[HISS] Zn3Al3Ga2 (R-3m) (remark: doubtful: it relaxed to a cell whose proportions differ from the given one's by over 8%): C33 = 122.5 GPa, C44 = 48.93 GPa, mixing energy relative to Zn3Ga5 and Zn3Al5 in the R-3m structure = 2.552 meV per atom, Poisson's ratio ν_H in the Hill approximation = 0.261, longitudinal wave velocity of the polycrystalline aggregate = 5.021 km/s, transverse acoustic velocity v_T in polycrystalline form = 2.854 km/s
[HSE] SSb4Te5, freestanding sheet (remark: doubtful): electron affinity (EA) = 4.02 eV
[r2SCAN+rVV10] Na5H4F (R-3m), neutral Li interstitial, 40-atom cell, from the pure elements: defect formation energy = 2.55 eV
[MACE-MPA-0 (machine-learned potential)] La3Ir7Rh2 (R-3m) (remark: without LO-TO splitting): highest optical phonon frequency at Γ = 216 1/cm
[r²SCAN] GaMg2 (P-62m, hexagonal): cell length a = 7.762 Å, unit cell dimension c = 3.392 Å
[BEEF-vdW] BeAg2SiSe4 (I-4), Co substituting for Ag (site 1 of 2), 1 in 10 (remark: doubtful: it includes the strain energy of another functional's geometry): ΔE_sub = 1.21 eV
[r2SCAN+rVV10] BaPtSi3 (I4mm, tetragonal), Au atom occupying a Pt lattice site, 1-in-5 replacement: ΔE_sub = 1.20 eV
[r²SCAN] AsBaO6Sb (P312, trigonal): cell length a = 5.119 Å, unit cell dimension c = 5.828 Å